Formula; Symmetry; Theory; Remark; Result
Si (111)/AlAsO4 (0001); -; r²SCAN+rVV10; -; "W_sep 1.89 J/m2; minimum interfacial distance 1.64 angstrom; interface dipole barrier -1.10 eV"
interface between Rh (111) and CaCO3 (10−14); -; r²SCAN+rVV10; -; separation between the metal and substrate slabs 2.20 angstrom
BTi2; I4/mcm; r²SCAN; -; incompressibility 166 GPa
Fm-3m Pt(100) on P4/mmm MnPt(001), fit 2; -; r²SCAN+rVV10; -; "W_sep 6.03 J/m2; minimum interfacial distance 2.66 angstrom; contact potential across the interface 1.29 eV"
Fe5Ni6Ge; Immm; r²SCAN; -; volume 11 A^3/atom
PdIn on Ga2AsP(110); -; r²SCAN with HSE06 band edges; "this method failed a lab check: a barrier's change between two contacts on one III–V crystal; this method failed a lab check: a barrier's change between two nitrides or other such compounds on Si or Ge"; "φBn 1.15 eV; φBp 0.659 eV"
perovskite CaSnO3 (100) on NiF2 (100); -; r²SCAN+rVV10 with HSE06 band edges; -; "valence-band offset (CaSnO3 minus NiF2) -0.00858 eV; conduction-band offset (CaSnO3 minus NiF2) -1.79 eV"
Hf2Ge (101)/ThP (100); -; r²SCAN+rVV10; -; "W_sep 2.30 J/m2; minimum interfacial distance 2.55 angstrom; contact potential across the interface 0.696 eV"
Fm-3m Au(111) on P-4m2 Si3Ge(210) [diamond structure (310)], fit 2; -; r²SCAN+rVV10 with HSE06 band edges; this method failed a lab check: a barrier's change between two metals on one substrate; "φBn 0.604 eV; φBp 0.221 eV"
Zr3Si2 deposited on Ge (111); -; r²SCAN; -; interfacial energy γ 0.142 J/m2
a-SiO2/(Pr,V)Ox/a-HfO2 (Pr:V = 50:50 in the interlayer); -; r²SCAN; a learned potential made the glass; "threshold voltage shift ΔVth -0.285 V; extra thickness 3.18 angstrom; energy per cation relative to the crystalline oxide -0.464 eV"
interface between W3Ni and amorphous Al2O3; -; r²SCAN; a learned potential made the glass; "separated-electrode WF 4.32 eV; unrelaxed work of separation 2.27 J/m2"
CaF2 (111)/SrTiO3 (100), coincidence cell 3; -; r²SCAN+rVV10; -; "W_sep 0.598 J/m2; minimum interfacial distance 2.02 angstrom; interface dipole barrier -0.354 eV"
CsICl2 (10-11)/GdNbO4 (010); -; r²SCAN+rVV10; -; "W_sep 0.249 J/m2; minimum interfacial distance 2.20 angstrom; interface dipole barrier 1.10 eV"
SnO2 (100) on CaO (100); -; r²SCAN+rVV10 with HSE06 band edges; -; "valence-band offset (SnO2 minus CaO) -2.55 eV; conduction-band offset (SnO2 minus CaO) -5.01 eV"
Ba3Ir on amorphous HfO2; -; r²SCAN; "a learned potential made the glass; this method failed a lab check: effective work function on HfO₂"; effective gate work function φm,eff 3.21 eV
2D heterostructure SnSe/GaS; -; r²SCAN+rVV10 with HSE06 band edges; -; conduction-band offset (SnSe minus GaS) 0.342 eV
interface between Co (0001) and NaCl (001); -; r²SCAN+rVV10 with HSE06 band edges; -; φBn 2.87 eV
Ga (001)/Cu (111); -; r²SCAN+rVV10; -; "W_sep 2.39 J/m2; minimum interfacial distance 2.51 angstrom; contact potential across the interface -0.721 eV"
Pb (110)/Sr2GeSe4 (100) interface; -; r²SCAN+rVV10 with HSE06 band edges; this method failed a lab check: a barrier's change between two metals on one substrate; "φBn 0.537 eV; φBp 2.10 eV"
AlTaO4 (010) on Si (111); -; r²SCAN+rVV10 with HSE06 band edges; -; "valence-band offset (AlTaO4 minus Si) -3.67 eV; conduction-band offset (AlTaO4 minus Si) 0.193 eV"
Na3OCl (100) on Si2CN4 (100); -; r²SCAN+rVV10 with HSE06 band edges; -; "valence-band offset (Na3OCl minus Si2CN4) 0.354 eV; conduction-band offset (Na3OCl minus Si2CN4) -1.75 eV"
TiN (100)/RbLaSe2 (10-14); -; r²SCAN+rVV10; this method failed a lab check: work of separation; W_sep 0.711 J/m2
AuI (001)/AlP (110); -; r²SCAN+rVV10; -; "W_sep 0.201 J/m2; minimum interfacial distance 3.46 angstrom; interface dipole barrier -0.113 eV"
Cs2GeO2Se; Pbcm; r²SCAN+rVV10; -; net spin moment 0.0 Bohr magnetons per atom
BaO (100)/Mg2Ge (111); -; r²SCAN+rVV10; -; "W_sep 0.994 J/m2; minimum interfacial distance 2.00 angstrom; interface dipole barrier -2.24 eV"
Ga4GeO8 (001)/InP (100), coincidence cell 2; -; r²SCAN+rVV10; -; "W_sep 0.733 J/m2; minimum interfacial distance 2.18 angstrom; interface dipole barrier 0.328 eV"
BaSiO3 (001) on triclinic HfZrO4 (110) [baddeleyite (110)]; -; r²SCAN+rVV10 with HSE06 band edges; -; "valence-band offset (BaSiO3 minus HfZrO4) -1.13 eV; conduction-band offset (BaSiO3 minus HfZrO4) -0.0406 eV"
MnTe (10-10) on Tb2O2Te (101); -; r²SCAN+rVV10 with HSE06 band edges; 4f levels left out; "valence-band offset (MnTe minus Tb2O2Te) -0.834 eV; conduction-band offset (MnTe minus Tb2O2Te) -1.53 eV"
MgNb2O6 (110)/SrSi6N8 (010); -; r²SCAN+rVV10; -; "W_sep 1.51 J/m2; minimum interfacial distance 1.66 angstrom; interface dipole barrier -0.316 eV"
Fm-3m MgO(100) on Fm-3m YN(100); -; r²SCAN+rVV10; -; "W_sep 0.610 J/m2; minimum interfacial distance 2.47 angstrom; interface dipole barrier -0.195 eV"
2D heterostructure Mo0.5W0.5S2/PtSeTe; -; r²SCAN+rVV10 with HSE06 band edges; -; conduction-band offset (Mo0.5W0.5S2 minus PtSeTe) -0.230 eV